Simulation summary

Compound, Space group, System, Functional, Remark, Result
BaSrTi2O6, P4/mmm, -2.4% uniaxial strain along [110], rigid-ion Morse (force field), -, strain energy per atom 5.765 meV per atom; uniaxial stress σ (positive in tension) -6.303 GPa
ordered WS1.75Se0.25, Pm, -0.5% uniaxial strain along [010], rev-vdW-DF2, -, reciprocal of the direction-averaged inverse hole effective mass 0.654 m_e
Be, P6_3/mmc, +1.6% biaxial strain in the (0001) plane, r²SCAN, -, DOS within ~0.2 eV of E_F 0.066 states/eV per atom; mean in-plane stress σ_∥ (positive = tensile) 5.255 GPa
TcO2, P2_1/c, -, MACE-MPA-0 (machine-learned potential), -, volume per atom 10.8 Å3/atom
GaAlO3, R3c, "-3% uniaxial strain along [0001], other dimensions held", GGA-PBE, -, average distance from each atom to its closest neighbor 1.886 Å; shortest center-to-vertex distance in the O coordination polyhedron 1.877 Å; largest O–ligand distance in the first coordination shell 2.104 Å
ordered Sn0.5Ge0.5, I-4m2, -1% uniaxial strain along [110], DFT-LDA, -, volume per atom 22.5 Å3/atom
TiNbN2, P4/mmm, +2% uniaxial strain along [100], rVV10, -, DOS within ~0.2 eV of E_F 0.501 states/eV per atom; ⟨v_F⟩ 7.296 10⁵ m/s; uniaxial stress σ (positive in tension) 5.426 GPa
KLaFeTaO6, P4mm, -, GGA-PBEsol, not the ground state, net magnetization 0.34 μB per atom
GeSn3Zn2O6, P4mm, -, r2SCAN+rVV10, -, reciprocal of the direction-averaged inverse hole effective mass 0.834 m_e
Mg2CdHgTe4, Cm, +1.5% biaxial strain in the (001) plane, GGA-PBEsol, -, volume per atom 34.3 Å3/atom
LiNbCl6, R-3, -, SevenNet-l3i5 (machine-learned potential), -, lowest zone-center optical phonon frequency (negative if imaginary) 55.17 cm-1
ordered Cd0.5Hg0.5S, Cm, -, PET-OMat-S (machine-learned potential), -, formation energy per atom -0.38 eV atom⁻¹